Relaxed structures from a DFT study of Mn substituting for Co at the Σ9 (221)[1-10] symmetric tilt grain boundary in fluorite CoSi2

They can include metastable forms and reference structures, such as a clean host or a free molecule. Learned potentials proposed many of the starting structures, and made any amorphous part.

A periodic cell (Co83MnSi168, net moment 3.1 μB), relaxed in r2SCAN with the first 42 atoms held:
252
Lattice="11.276 0 0 0 11.276 0 0 0 24.9794" pbc="T T T"
Si 0.94 6.16 0.242
Si 4.698 6.16 0.242
Si 8.457 6.16 0.242
Co 2.819 4.987 0.597
Co 6.578 4.987 0.597
Co 10.336 4.987 0.597
Si 0.94 3.656 0.816
Si 4.698 3.656 0.816
Si 8.457 3.656 0.816
Si 2.819 9.243 1.074
Si 6.578 9.243 1.074
Si 10.336 9.243 1.074
Co 0.94 8.095 1.354
Co 4.698 8.095 1.354
Co 8.457 8.095 1.354
Si 2.819 6.859 1.876
Si 6.578 6.859 1.876
Si 10.336 6.859 1.876
Si 0.94 1.265 1.994
Si 4.698 1.265 1.994
Si 8.457 1.265 1.994
Si 0.94 6.903 22.986
Si 4.698 6.903 22.986
Si 8.457 6.903 22.986
Si 2.819 1.221 23.104
Si 6.578 1.221 23.104
Si 10.336 1.221 23.104
Co 0.94 2.457 23.626
Co 4.698 2.457 23.626
Co 8.457 2.457 23.626
Si 2.819 3.605 23.905
Si 6.578 3.605 23.905
Si 10.336 3.605 23.905
Si 0.94 9.294 24.164
Si 4.698 9.294 24.164
Si 8.457 9.294 24.164
Co 2.819 10.625 24.382
Co 6.578 10.625 24.382
Co 10.336 10.625 24.382
Si 0.94 0.522 24.738
Si 4.698 0.522 24.738
Si 8.457 0.522 24.738
Co 2.821 0.006 2.1
Co 6.578 0.006 2.1
Co 10.337 0.005 2.102
Si 0.941 9.987 2.715
Si 4.699 9.988 2.71
Si 8.457 9.988 2.712
Si 2.822 4.392 2.754
Si 6.577 4.387 2.752
Si 10.333 4.388 2.751
Co 0.94 3.141 3.096
Co 4.699 3.139 3.114
Co 8.457 3.138 3.114
Si 2.819 1.877 3.576
Si 6.578 1.877 3.578
Si 10.338 1.877 3.577
Si 0.939 7.509 3.619
Si 4.703 7.508 3.617
Si 8.452 7.508 3.618
Co 2.823 6.279 4.081
Co 6.578 6.265 4.081
Co 10.329 6.274 4.075
Si 2.821 10.677 4.412
Si 6.578 10.681 4.41
Si 10.336 10.678 4.413
Si 0.939 5.011 4.481
Si 4.697 5.004 4.519
Si 8.456 5.001 4.52
Co 0.941 9.43 4.886
Co 4.705 9.43 4.875
Co 8.454 9.432 4.878
Si 0.942 2.539 5.337
Si 4.701 2.538 5.364
Si 8.458 2.534 5.363
Si 2.827 8.172 5.385
Si 6.58 8.162 5.376
Si 10.333 8.172 5.37
Co 2.818 1.276 5.771
Co 6.582 1.276 5.775
Co 10.343 1.276 5.772
Si 0.944 0.016 6.236
Si 4.702 0.021 6.217
Si 8.461 0.019 6.224
Si 6.578 5.628 6.28
Si 10.327 5.647 6.274
Si 2.829 5.669 6.285
Co 0.945 4.394 6.69
Co 4.691 4.377 6.758
Co 8.459 4.368 6.762
Si 0.939 8.796 7.095
Si 4.718 8.795 7.086
Si 8.45 8.794 7.093
Si 2.816 3.121 7.153
Si 6.573 3.112 7.177
Si 10.344 3.125 7.151
Co 6.581 7.518 7.59
Co 10.322 7.542 7.583
Co 2.84 7.569 7.616
Si 2.84 0.658 7.981
Si 6.582 0.659 8.005
Si 10.332 0.661 7.982
Si 0.946 6.312 7.987
Si 4.702 6.276 8.07
Si 8.458 6.268 8.072
Co 0.946 10.668 8.446
Co 4.713 10.675 8.413
Co 8.466 10.683 8.431
Si 0.945 3.814 8.847
Si 6.602 9.424 8.857
Si 10.321 9.431 8.861
Si 2.839 9.457 8.901
Si 8.445 3.742 8.956
Si 4.688 3.758 8.95
Co 2.771 2.495 9.478
Co 6.542 2.483 9.467
Co 10.391 2.512 9.464
Si 0.936 1.24 9.694
Si 4.674 1.219 9.845
Si 8.453 1.264 9.793
Si 6.581 6.918 9.758
Si 2.846 7.049 9.797
Si 10.327 6.997 9.76
Co 0.963 5.772 10.21
Si 2.805 4.507 10.399
Si 10.365 4.517 10.406
Co 4.676 5.692 10.38
Co 8.46 5.659 10.372
Si 6.561 4.408 10.522
Si 4.763 10.006 10.543
Si 8.461 10.029 10.619
Si 0.916 10.067 10.586
Co 6.594 8.785 11.092
Co 10.375 8.868 11.169
Co 2.846 9.049 11.341
Si 0.998 7.71 11.431
Si 8.494 7.678 11.436
Si 4.683 7.701 11.46
Si 6.516 1.846 11.717
Si 2.867 1.941 11.693
Si 10.266 1.934 11.677
Co 8.475 0.573 11.944
Mn 0.95 3.719 11.905
Co 4.506 0.377 12.013
Si 6.57 10.675 12.276
Si 10.555 10.829 12.285
Si 2.15 11.028 12.357
Si 2.956 5.077 12.697
Si 10.255 5.077 12.714
Si 6.599 5.069 12.758
Co 0.969 6.144 12.971
Co 4.743 6.27 13.097
Co 8.455 6.263 13.095
Si 2.825 7.559 13.317
Si 6.601 7.617 13.297
Si 10.375 7.556 13.288
Si 0.974 1.826 13.462
Si 4.698 1.94 13.572
Si 8.485 1.982 13.6
Co 2.787 3.128 13.79
Co 6.577 3.099 13.83
Co 10.432 3.11 13.784
Si 2.927 9.941 14.33
Si 0.965 4.381 14.434
Si 4.711 4.357 14.356
Si 8.473 4.352 14.351
Co 0.967 11.155 14.43
Si 6.597 10.009 14.527
Si 10.313 9.96 14.451
Co 4.718 11.245 14.706
Co 8.483 11.25 14.677
Si 2.824 1.229 15.199
Si 10.379 1.234 15.192
Si 6.593 1.254 15.243
Si 0.965 6.845 15.158
Si 4.72 6.863 15.24
Si 8.472 6.862 15.237
Co 2.829 8.111 15.571
Co 6.597 8.107 15.606
Co 10.367 8.095 15.569
Si 0.97 9.371 16.023
Si 2.831 3.736 16.079
Si 6.59 3.739 16.101
Si 10.364 3.736 16.078
Si 4.708 9.363 16.091
Si 8.477 9.36 16.085
Co 4.704 4.971 16.546
Co 8.483 4.964 16.536
Co 0.957 5.001 16.563
Si 0.958 0.572 16.875
Si 4.713 0.592 16.944
Si 8.474 0.592 16.932
Si 6.594 6.231 16.988
Si 10.35 6.247 16.984
Si 2.835 6.253 16.982
Co 2.812 1.839 17.361
Co 10.371 1.837 17.355
Co 6.594 1.852 17.404
Si 2.832 8.728 17.825
Si 6.59 8.727 17.849
Si 10.356 8.723 17.822
Si 0.952 3.119 17.884
Si 4.702 3.098 17.877
Si 8.481 3.096 17.876
Co 0.952 9.997 18.223
Co 4.707 9.988 18.276
Co 8.477 9.988 18.265
Si 4.707 5.619 18.745
Si 8.471 5.618 18.738
Si 2.828 11.249 18.712
Si 6.592 11.244 18.718
Si 10.351 11.25 18.711
Si 0.952 5.628 18.754
Co 2.831 6.882 19.207
Co 6.589 6.87 19.21
Co 10.345 6.88 19.208
Si 2.821 2.499 19.582
Si 6.587 2.505 19.605
Si 10.352 2.497 19.579
Si 4.71 8.137 19.63
Si 8.466 8.139 19.627
Si 0.948 8.151 19.612
Co 0.947 3.764 20.097
Co 4.7 3.757 20.091
Co 8.473 3.758 20.09
Si 0.945 10.627 20.459
Si 4.703 10.63 20.486
Si 8.464 10.629 20.48
Si 2.824 5.014 20.566
Si 6.585 5.005 20.563
Si 10.344 5.014 20.567
Co 2.821 0.619 20.904
Co 6.583 0.618 20.912
Co 10.344 0.619 20.903
Si 4.7 1.849 21.366
Si 8.464 1.849 21.366
Si 0.943 1.852 21.366
Si 2.823 7.502 21.397
Si 6.581 7.498 21.398
Si 10.34 7.501 21.397
Co 0.943 8.769 21.861
Co 4.702 8.767 21.871
Co 8.46 8.767 21.869
Si 2.821 10.014 22.232
Si 6.58 10.011 22.236
Si 10.339 10.014 22.232
Si 0.942 4.342 22.261
Si 4.699 4.34 22.259
Si 8.461 4.341 22.258
Co 2.821 5.639 22.871
Co 6.579 5.635 22.869
Co 10.337 5.639 22.873

A periodic cell (Co83MnSi168, net moment 3.1 μB), relaxed in r2SCAN with the first 42 atoms held:
252
Lattice="11.276 0 0 0 11.276 0 0 0 24.9794" pbc="T T T"
Si 0.94 6.16 0.242
Si 4.698 6.16 0.242
Si 8.457 6.16 0.242
Co 2.819 4.987 0.597
Co 6.578 4.987 0.597
Co 10.336 4.987 0.597
Si 0.94 3.656 0.816
Si 4.698 3.656 0.816
Si 8.457 3.656 0.816
Si 2.819 9.243 1.074
Si 6.578 9.243 1.074
Si 10.336 9.243 1.074
Co 0.94 8.095 1.354
Co 4.698 8.095 1.354
Co 8.457 8.095 1.354
Si 2.819 6.859 1.876
Si 6.578 6.859 1.876
Si 10.336 6.859 1.876
Si 0.94 1.265 1.994
Si 4.698 1.265 1.994
Si 8.457 1.265 1.994
Si 0.94 6.903 22.986
Si 4.698 6.903 22.986
Si 8.457 6.903 22.986
Si 2.819 1.221 23.104
Si 6.578 1.221 23.104
Si 10.336 1.221 23.104
Co 0.94 2.457 23.626
Co 4.698 2.457 23.626
Co 8.457 2.457 23.626
Si 2.819 3.605 23.905
Si 6.578 3.605 23.905
Si 10.336 3.605 23.905
Si 0.94 9.294 24.164
Si 4.698 9.294 24.164
Si 8.457 9.294 24.164
Co 2.819 10.625 24.382
Co 6.578 10.625 24.382
Co 10.336 10.625 24.382
Si 0.94 0.522 24.738
Si 4.698 0.522 24.738
Si 8.457 0.522 24.738
Co 2.82 0.008 2.083
Co 6.579 0.004 2.099
Co 10.338 0.004 2.099
Si 2.82 4.379 2.747
Si 6.581 4.375 2.745
Si 10.335 4.376 2.745
Si 0.942 9.983 2.71
Si 4.699 9.983 2.709
Si 8.459 9.982 2.711
Co 0.939 3.131 3.108
Co 4.701 3.131 3.109
Co 8.458 3.129 3.113
Si 2.821 1.866 3.572
Si 6.579 1.864 3.577
Si 10.338 1.865 3.578
Si 0.94 7.491 3.611
Si 4.702 7.49 3.61
Si 8.459 7.489 3.61
Co 2.821 6.26 4.075
Co 6.58 6.254 4.07
Co 10.339 6.255 4.072
Si 2.825 10.655 4.392
Si 6.582 10.652 4.404
Si 10.341 10.653 4.403
Si 0.943 4.992 4.501
Si 4.7 4.992 4.501
Si 8.461 4.989 4.502
Co 0.947 9.406 4.872
Co 4.704 9.405 4.871
Co 8.463 9.404 4.875
Si 0.948 2.509 5.351
Si 4.703 2.509 5.352
Si 8.463 2.503 5.358
Si 2.825 8.142 5.383
Si 6.585 8.143 5.372
Si 10.343 8.142 5.377
Co 2.827 1.241 5.754
Co 6.579 1.239 5.765
Co 10.347 1.24 5.767
Si 0.949 11.267 6.218
Si 4.703 11.262 6.227
Si 8.464 11.268 6.214
Si 2.825 5.619 6.264
Si 6.585 5.603 6.261
Si 10.346 5.606 6.261
Co 0.952 4.351 6.724
Co 4.699 4.353 6.726
Co 8.468 4.352 6.73
Si 2.827 3.082 7.143
Si 6.584 3.093 7.133
Si 10.349 3.089 7.146
Si 0.939 8.743 7.068
Si 4.721 8.742 7.065
Si 8.467 8.746 7.087
Co 2.833 7.493 7.607
Co 6.592 7.479 7.585
Co 10.345 7.479 7.589
Si 2.831 0.63 7.968
Si 6.578 0.614 7.989
Si 10.356 0.618 7.992
Si 0.947 6.219 8.047
Si 4.722 6.225 8.043
Si 8.468 6.226 8.066
Co 0.965 10.624 8.409
Co 4.693 10.61 8.425
Co 8.47 10.638 8.407
Si 2.831 9.401 8.799
Si 6.602 9.396 8.835
Si 10.333 9.395 8.842
Si 0.962 3.732 8.913
Si 4.696 3.743 8.919
Si 8.473 3.732 8.924
Co 2.823 2.448 9.412
Co 6.572 2.487 9.383
Co 10.371 2.471 9.408
Si 8.463 1.243 9.735
Si 2.852 6.899 9.729
Si 0.947 1.205 9.807
Si 4.718 1.22 9.759
Si 6.592 6.891 9.752
Si 10.347 6.883 9.751
Co 0.978 5.599 10.375
Co 4.69 5.643 10.376
Co 8.474 5.608 10.367
Si 2.841 4.314 10.516
Si 10.362 4.348 10.51
Si 6.577 4.361 10.504
Si 0.985 9.993 10.519
Si 4.691 9.987 10.578
Si 8.468 10.018 10.589
Co 6.579 8.779 11.088
Co 10.403 8.781 11.101
Si 1.081 7.644 11.22
Si 8.477 7.65 11.375
Si 4.624 7.704 11.359
Si 2.804 1.877 11.692
Si 6.552 1.928 11.664
Si 10.385 1.889 11.675
Co 4.689 0.542 11.903
Co 8.445 0.627 11.879
Co 0.976 0.426 11.982
Si 2.9 10.553 12.198
Si 6.606 10.696 12.23
Si 10.234 10.695 12.252
Si 2.786 5.144 12.705
Si 6.532 5.148 12.72
Si 10.362 5.154 12.713
Co 8.435 6.296 13.072
Co 0.959 6.433 13.071
Co 4.652 6.37 13.061
Mn 0.885 9.25 13.071
Si 6.576 7.643 13.283
Si 10.262 7.579 13.334
Si 0.951 1.996 13.545
Si 4.688 2.016 13.527
Si 8.459 2.053 13.526
Si 2.842 7.568 13.523
Co 2.806 3.195 13.785
Co 6.558 3.192 13.801
Co 10.366 3.191 13.785
Si 4.684 4.446 14.324
Si 8.457 4.416 14.329
Si 0.944 4.464 14.321
Si 6.583 10.042 14.484
Si 2.833 10.065 14.536
Co 4.707 0.017 14.627
Co 8.459 0.034 14.589
Si 10.343 10.122 14.567
Co 0.966 0.041 14.738
Si 2.838 1.328 15.209
Si 6.58 1.317 15.194
Si 10.343 1.334 15.207
Si 8.472 6.916 15.226
Si 0.96 6.895 15.296
Si 4.705 6.915 15.255
Co 6.588 8.154 15.585
Co 10.364 8.178 15.597
Co 2.829 8.173 15.702
Si 2.826 3.785 16.072
Si 6.583 3.792 16.072
Si 10.345 3.789 16.072
Si 4.72 9.422 16.087
Si 8.457 9.418 16.061
Si 0.954 9.424 16.158
Co 0.947 5.006 16.544
Co 4.702 5.02 16.536
Co 8.469 5.022 16.53
Si 4.71 0.637 16.91
Si 8.459 0.638 16.897
Si 0.949 0.655 16.964
Si 2.826 6.267 17.019
Si 6.586 6.281 16.982
Si 10.342 6.283 16.985
Co 2.838 1.898 17.384
Co 6.586 1.892 17.366
Co 10.329 1.898 17.379
Si 6.584 8.761 17.845
Si 0.944 3.143 17.88
Si 4.711 3.152 17.876
Si 8.456 3.153 17.873
Si 2.825 8.78 17.918
Si 10.345 8.771 17.863
Co 8.461 10.031 18.245
Co 0.938 10.045 18.314
Co 4.714 10.038 18.269
Si 2.831 0.018 18.716
Si 6.588 0.019 18.707
Si 10.328 0.021 18.713
Si 0.945 5.642 18.75
Si 4.705 5.646 18.747
Si 8.462 5.647 18.74
Co 2.823 6.897 19.232
Co 6.584 6.902 19.206
Co 10.341 6.904 19.206
Si 2.826 2.531 19.599
Si 6.582 2.526 19.588
Si 10.336 2.53 19.596
Si 0.94 8.166 19.641
Si 4.707 8.169 19.628
Si 8.459 8.173 19.62
Co 0.942 3.781 20.099
Co 4.705 3.785 20.098
Co 8.457 3.788 20.093
Si 8.458 10.647 20.475
Si 0.94 10.654 20.516
Si 4.703 10.65 20.49
Si 2.822 5.028 20.576
Si 6.581 5.035 20.567
Si 10.337 5.034 20.565
Co 2.823 0.64 20.911
Co 6.581 0.637 20.905
Co 10.332 0.64 20.909
Si 0.939 1.868 21.366
Si 4.702 1.87 21.365
Si 8.455 1.873 21.364
Si 2.821 7.511 21.416
Si 6.58 7.511 21.401
Si 10.337 7.51 21.402
Co 0.94 8.775 21.88
Co 4.7 8.776 21.871
Co 8.457 8.775 21.867
Si 2.821 10.025 22.233
Si 6.579 10.026 22.23
Si 10.333 10.025 22.232
Si 0.94 4.349 22.266
Si 4.7 4.349 22.265
Si 8.457 4.349 22.263
Co 2.82 5.641 22.885
Co 6.578 5.643 22.877
Co 10.337 5.642 22.875

A periodic cell (Co83MnSi168, net moment 2.5 μB), relaxed in r2SCAN with the first 42 atoms held:
252
Lattice="11.276 0 0 0 11.276 0 0 0 24.9794" pbc="T T T"
Si 0.94 6.16 0.242
Si 4.698 6.16 0.242
Si 8.457 6.16 0.242
Co 2.819 4.987 0.597
Co 6.578 4.987 0.597
Co 10.336 4.987 0.597
Si 0.94 3.656 0.816
Si 4.698 3.656 0.816
Si 8.457 3.656 0.816
Si 2.819 9.243 1.074
Si 6.578 9.243 1.074
Si 10.336 9.243 1.074
Co 0.94 8.095 1.354
Co 4.698 8.095 1.354
Co 8.457 8.095 1.354
Si 2.819 6.859 1.876
Si 6.578 6.859 1.876
Si 10.336 6.859 1.876
Si 0.94 1.265 1.994
Si 4.698 1.265 1.994
Si 8.457 1.265 1.994
Si 0.94 6.903 22.986
Si 4.698 6.903 22.986
Si 8.457 6.903 22.986
Si 2.819 1.221 23.104
Si 6.578 1.221 23.104
Si 10.336 1.221 23.104
Co 0.94 2.457 23.626
Co 4.698 2.457 23.626
Co 8.457 2.457 23.626
Si 2.819 3.605 23.905
Si 6.578 3.605 23.905
Si 10.336 3.605 23.905
Si 0.94 9.294 24.164
Si 4.698 9.294 24.164
Si 8.457 9.294 24.164
Co 2.819 10.625 24.382
Co 6.578 10.625 24.382
Co 10.336 10.625 24.382
Si 0.94 0.522 24.738
Si 4.698 0.522 24.738
Si 8.457 0.522 24.738
Co 2.819 0.007 2.094
Co 6.579 0.005 2.101
Co 10.338 0.007 2.093
Si 2.82 4.386 2.749
Si 6.579 4.382 2.746
Si 10.336 4.386 2.749
Si 0.941 9.985 2.7
Si 4.7 9.985 2.704
Si 8.459 9.985 2.704
Co 0.941 3.139 3.105
Co 4.699 3.14 3.103
Co 8.459 3.14 3.103
Si 2.821 1.879 3.563
Si 6.58 1.878 3.571
Si 10.337 1.879 3.563
Si 0.942 7.493 3.611
Si 4.702 7.494 3.61
Si 8.457 7.493 3.61
Co 2.824 6.262 4.078
Co 6.58 6.256 4.074
Co 10.335 6.262 4.078
Si 2.824 10.668 4.396
Si 6.581 10.67 4.403
Si 10.339 10.668 4.395
Si 0.942 5.003 4.508
Si 4.699 4.993 4.517
Si 8.46 4.994 4.517
Co 0.944 9.417 4.858
Co 4.701 9.416 4.866
Co 8.463 9.416 4.865
Si 4.706 2.531 5.346
Si 8.46 2.53 5.345
Si 0.945 2.535 5.35
Si 2.822 8.155 5.372
Si 6.582 8.157 5.355
Si 10.343 8.155 5.373
Co 2.83 1.273 5.748
Co 10.337 1.273 5.748
Co 6.583 1.273 5.761
Si 0.946 0.021 6.167
Si 4.704 0.01 6.188
Si 8.464 0.01 6.188
Si 2.829 5.634 6.278
Si 6.583 5.606 6.266
Si 10.338 5.634 6.278
Co 0.946 4.377 6.734
Co 4.704 4.349 6.753
Co 8.464 4.35 6.753
Si 0.947 8.764 7.056
Si 4.709 8.756 7.067
Si 8.459 8.756 7.067
Si 2.812 3.104 7.162
Si 6.585 3.101 7.177
Si 10.357 3.104 7.162
Co 2.821 7.526 7.598
Co 6.585 7.492 7.561
Co 10.35 7.527 7.598
Si 2.81 0.639 7.954
Si 6.587 0.642 7.951
Si 10.364 0.638 7.954
Si 4.694 6.263 8.042
Si 8.479 6.264 8.041
Si 0.948 6.266 8.063
Co 0.95 10.653 8.339
Co 4.712 10.649 8.378
Co 8.463 10.649 8.378
Si 2.853 9.427 8.844
Si 6.588 9.397 8.809
Si 10.323 9.428 8.845
Si 0.949 3.788 8.931
Si 4.684 3.751 8.942
Si 8.489 3.751 8.941
Co 2.765 2.451 9.455
Co 6.588 2.456 9.49
Co 10.41 2.45 9.455
Si 4.662 1.259 9.616
Si 8.514 1.258 9.616
Si 6.588 6.923 9.729
Si 2.809 6.998 9.786
Si 10.366 6.998 9.786
Si 0.951 1.146 9.865
Co 4.661 5.688 10.298
Co 8.514 5.688 10.296
Co 0.949 5.694 10.361
Si 0.951 9.955 10.38
Si 2.812 4.398 10.482
Si 10.363 4.398 10.481
Si 6.588 4.491 10.464
Si 4.774 10.063 10.555
Si 8.405 10.062 10.555
Co 6.59 8.765 11.077
Co 2.799 8.982 11.222
Co 10.38 8.982 11.222
Si 4.664 7.688 11.408
Si 8.515 7.687 11.408
Si 0.951 7.684 11.458
Co 5.068 0.823 11.744
Co 8.11 0.822 11.744
Si 2.864 1.893 11.716
Si 10.315 1.893 11.717
Si 6.59 2.509 11.891
Si 6.589 10.589 12.313
Mn 0.951 11.231 12.283
Si 3.384 10.824 12.377
Si 9.794 10.824 12.377
Si 2.827 5.077 12.723
Si 10.359 5.077 12.723
Si 6.593 5.057 12.772
Co 0.955 6.253 13.084
Co 4.703 6.269 13.064
Co 8.481 6.268 13.065
Si 2.823 7.6 13.316
Si 6.591 7.578 13.289
Si 10.359 7.6 13.315
Si 0.954 1.918 13.569
Si 4.748 2.04 13.577
Si 8.435 2.039 13.576
Co 2.819 3.11 13.807
Co 10.363 3.11 13.807
Co 6.591 3.228 14.052
Si 0.953 4.369 14.352
Si 4.668 4.415 14.386
Si 8.513 4.415 14.387
Si 2.747 10.029 14.478
Si 6.591 9.963 14.514
Si 10.436 10.029 14.477
Co 4.708 11.225 14.461
Co 8.474 11.224 14.463
Co 0.953 0.012 14.83
Si 6.59 1.242 15.214
Si 2.85 1.271 15.227
Si 10.33 1.27 15.227
Si 0.954 6.869 15.228
Si 4.7 6.879 15.226
Si 8.483 6.879 15.227
Co 2.821 8.143 15.589
Co 6.591 8.106 15.603
Co 10.36 8.143 15.588
Si 4.693 9.387 16.047
Si 8.487 9.386 16.047
Si 2.826 3.758 16.093
Si 10.354 3.757 16.093
Si 6.59 3.798 16.222
Si 0.951 9.375 16.155
Co 0.951 4.992 16.552
Co 4.69 5.013 16.58
Co 8.489 5.012 16.581
Si 4.71 0.595 16.891
Si 8.467 0.595 16.89
Si 0.95 0.626 17.017
Si 2.815 6.273 16.991
Si 6.588 6.266 17.002
Si 10.362 6.273 16.991
Co 6.587 1.823 17.387
Co 2.858 1.866 17.394
Co 10.317 1.865 17.394
Si 6.587 8.732 17.842
Si 0.948 3.113 17.876
Si 4.717 3.121 17.896
Si 8.456 3.12 17.896
Si 2.824 8.742 17.852
Si 10.351 8.742 17.851
Co 4.708 10.007 18.232
Co 8.464 10.007 18.232
Co 0.948 10.003 18.321
Si 6.585 11.246 18.731
Si 2.834 11.262 18.723
Si 10.336 11.262 18.724
Si 0.948 5.632 18.752
Si 4.703 5.644 18.771
Si 8.469 5.644 18.771
Co 2.822 6.891 19.218
Co 6.585 6.89 19.224
Co 10.347 6.891 19.218
Si 2.829 2.515 19.606
Si 6.583 2.504 19.6
Si 10.336 2.515 19.606
Si 0.945 8.146 19.649
Si 4.704 8.159 19.623
Si 8.463 8.159 19.623
Co 0.944 3.765 20.093
Co 4.71 3.773 20.103
Co 8.455 3.774 20.103
Si 0.942 10.642 20.516
Si 4.702 10.633 20.47
Si 8.46 10.632 20.47
Si 2.823 5.019 20.569
Si 6.581 5.025 20.58
Si 10.339 5.019 20.569
Co 2.826 0.627 20.912
Co 6.58 0.618 20.912
Co 10.333 0.627 20.912
Si 0.941 1.856 21.368
Si 4.705 1.857 21.37
Si 8.454 1.858 21.369
Si 2.821 7.506 21.407
Si 6.58 7.508 21.408
Si 10.339 7.506 21.407
Co 0.942 8.771 21.883
Co 4.699 8.772 21.867
Co 8.46 8.772 21.867
Si 2.822 10.018 22.236
Si 6.579 10.016 22.235
Si 10.335 10.018 22.236
Si 0.942 4.343 22.262
Si 4.701 4.346 22.268
Si 8.458 4.346 22.268
Co 2.819 5.638 22.873
Co 6.579 5.642 22.88
Co 10.339 5.639 22.872
